Computed values

Formula  Symmetry  Case  Theory  DOS within ~0.2 eV of E$_{F}$ [states/eV per atom]  Mean Fermi velocity ⟨v$_{F}$⟩ [10⁵ m/s]
MgIrAgAl  F-43m  on the lattice of MgIrRhAl  WC  0.324  8.938